DFT results

| Crystal | Space group | Case | Method | Remark | Result |
|---|---|---|---|---|---|
| Ag2W2O7 (silver ditungstate) | P-1, triclinic | Ta atom occupying a W lattice site, 2i site, fractional coordinates 0.23, 0.79, 0.05, in equilibrium with the competing phases the host would decompose into | r²SCAN with HSE06 band edges | further charges may be stable | formation energy ΔE_f with the Fermi level at the center of the bandgap 0.56 eV |
| Pb3ZrTi2O9 | Pmm2 | Pb on Zr's site, in the growth that favours it most | r²SCAN with HSE06 band edges | - | formation energy ΔE_f with the Fermi level at the center of the bandgap 0.83 eV |
| Mn2RhAuN | P4/mmm, tetragonal | - | DFT-r2SCAN | - | absolute value of the nuclear quadrupole coupling constant of gold 156 MHz; max. NQR freq. (Au) 77.9 MHz |
| Sr3Ir2O9 | R-3c, rhombohedral | Mössbauer hyperfine parameters of 193Ir | DFT-r2SCAN | - | electric quadrupole splitting at the iridium nucleus 0.13 mm/s; principal EFG component V_zz at the Ir site 0.83 ×10²¹ V/m²; η_Q(Ir) 0.00 |
| Ca4AuIn | P2_1/m, monoclinic | Mössbauer hyperfine parameters of 197Au | DFT-r2SCAN | - | electric quadrupole splitting at the gold nucleus 1.10 mm/s; principal EFG component V_zz at the Au site 10.4 ×10²¹ V/m²; η_Q(Au) 0.04 |
| Sc3Co4Ga2 | C2/m | - | r²SCAN + SOC | - | magnetocrystalline anisotropy coefficient 0.26 MJ/m³; E_MAE 0.058 meV per magnetic atom; magnetic anisotropy field H_K 1.6 T; κ (magnetic hardness) 1.42; theoretical (BH)_max 32 kJ/m³ |
| IrCu2Al4 | Cmmm, orthorhombic | - | DFT-r2SCAN | - | principal EFG component V_zz at the Ir site 7.88 ×10²¹ V/m²; η_Q(Ir) 0.37; absolute value of the nuclear quadrupole coupling constant of iridium 155 MHz; max. NQR freq. (Ir) 79.5 MHz |
| SrFe2Ge2 | C2/m, monoclinic | - | r²SCAN + SOC | - | magnetocrystalline anisotropy coefficient 0.16 MJ/m³; E_MAE 0.048 meV per magnetic atom |
| Hf4C2N | C2/m, monoclinic | - | DFT-r2SCAN | - | energy of the lowest-lying plasmon 17.11 eV; spectral width of the indefinite-permittivity range 0.00 eV |
| Mn4FeGe3 | P-31m, trigonal | - | r²SCAN + SOC | - | magnetocrystalline anisotropy coefficient 0.25 MJ/m³; E_MAE 0.034 meV per magnetic atom; magnetic anisotropy field H_K 0.39 T; κ (magnetic hardness) 0.35; theoretical (BH)_max 370 kJ/m³ |
| WCrIr6 | P-6m2 | - | r²SCAN + SOC | - | orbital moment per W atom (M ∥ c) -0.012 Bohr magnetons; orbital magnetic moment of tungsten with spins along the a axis -0.003 Bohr magnetons |
| KPrF4 | Pnma, orthorhombic | - | DFT-r2SCAN | - | electron Fröhlich coupling constant 5.07; E_b (electron polaron) 260 meV |